Task: estimate the PBEsol result for MgLaPd₂ (R-3m).
Answer: energy of formation -0.70 eV per atom

Q: What does r2SCAN give for CsNa₂F₃ (Immm)?
A: The energy of formation is -2.89 eV per atom.

Task: estimate the SevenNet-0 (machine-learned potential) result for Ti2AlO5 (Cmcm).
Answer: energy of formation -3.02 eV per atom

Task: estimate the r2SCAN result for In₃Al₆B₂C (C2/m).
Answer: energy of formation 0.08 eV per atom

Task: estimate the PET-MAD-S 1.6 (machine-learned potential) result for Zn₂Ga₄SeS₇ (Pm) (remark: doubtful: it includes the strain energy of another functional's geometry).
Answer: energy of formation -0.76 eV per atom

Q: What does MACE-MPA-0 (machine-learned potential) give for LaSc₃O₆ (R3)?
A: The energy of formation is -3.63 eV per atom.

Q: What does rev-vdW-DF2 give for Bi4TeSe3S2 (Cm)?
A: The energy of formation is -0.40 eV per atom.

Q: What does r2SCAN give for Al5InGa2P2As6 (Cm)?
A: The energy of formation is -0.56 eV per atom.

Task: estimate the PET-OMat-S+D3(BJ) (machine-learned potential) result for a 2D sheet of Bi₂STeI₂ (Pm) (1L nanosheet).
Answer: energy of formation -0.46 eV per atom

Task: estimate the r2SCAN result for Rb₂Cu₂HfTe₄ (C2/m).
Answer: energy of formation -0.84 eV per atom

Task: estimate the PET-MAD-S 1.6 (machine-learned potential) result for Y₃AgPd₈Bi₄ (I4/mmm).
Answer: energy of formation -0.51 eV per atom

Task: estimate the SevenNet-l3i5 (machine-learned potential) result for FeIrCo4 (Pmmm) (remark: not the ground state).
Answer: energy of formation 0.07 eV per atom

Task: estimate the PBEsol result for Zr₆FeSn₂ (P-62m).
Answer: energy of formation -0.46 eV per atom

Q: What does LDA give for HfPdCuSi₂ (I-4m2) (remark: doubtful: it includes the strain energy of another functional's geometry)?
A: The energy of formation is -0.64 eV per atom.

Task: estimate the LDA result for Si₇C₂Ge₅ (C2) (remark: doubtful: it includes the strain energy of another functional's geometry).
Answer: energy of formation 0.09 eV per atom

Q: What does SCAN+rVV10 give for Cd₅S₃Se₂ (Immm) (remark: doubtful: it includes the strain energy of another functional's geometry)?
A: The energy of formation is -0.66 eV per atom.

Q: What does PBEsol give for TaTi₃V₆W₂ (R3m)?
A: The energy of formation is -0.01 eV per atom.

Task: estimate the MACE-MPA-0 (machine-learned potential) result for Cu₃NiSe₄ (P-43m).
Answer: energy of formation -0.15 eV per atom

Task: estimate the r2SCAN result for Pb₄SSe₂Te (C2/m).
Answer: energy of formation -0.62 eV per atom

Task: estimate the MS1 result for NaCuTiF₆ (P312).
Answer: energy of formation -2.74 eV per atom

Task: estimate the LDA result for TiSn₄S₈Se₂ (C2/m) (remark: doubtful: it includes the strain energy of another functional's geometry).
Answer: energy of formation -0.64 eV per atom

Q: What does MACE-MPA-0 (machine-learned potential) give for Cr2ZnC (R-3m)?
A: The energy of formation is -0.06 eV per atom.

Q: What does WC give for Sn3Si2CGe4 (C2) (remark: doubtful: it includes the strain energy of another functional's geometry)?
A: The energy of formation is 0.17 eV per atom.

Task: estimate the r²SCAN+SOC result for Zr₂AuAl₂ (C2/m) (remark: doubtful: it includes the strain energy of another functional's geometry).
Answer: energy of formation -0.64 eV per atom

Q: What does TM give for Sc₂Ni₃Ge (P6₃/mmc) (remark: doubtful: it includes the strain energy of another functional's geometry)?
A: The energy of formation is -0.69 eV per atom.

Task: estimate the HSE06 result for MgAl2SeS3 (Cm).
Answer: energy of formation -1.25 eV per atom

Task: estimate the PBEsol result for PdRh₄Pt₃Ag₄ (Cm).
Answer: energy of formation 0.09 eV per atom

Q: What does PBEsol give for Pt₆Ni₂Al (C2/m)?
A: The energy of formation is -0.33 eV per atom.

Task: estimate the LDA result for Mg2Rh2Si (P4/mbm) (remark: doubtful: it includes the strain energy of another functional's geometry).
Answer: energy of formation -0.65 eV per atom

Q: What does BEEF-vdW give for VW₈ (I4/mmm) (remark: doubtful: it includes the strain energy of another functional's geometry)?
A: The energy of formation is -0.03 eV per atom.

Q: What does r²SCAN+D3(BJ) give for LaNbO4 (Cmc21)?
A: The energy of formation is -3.41 eV per atom.

Q: What does r2SCAN give for BaScAuTe₃ (Cmcm) (remark: doubtful: it includes the strain energy of another functional's geometry)?
A: The energy of formation is -1.30 eV per atom.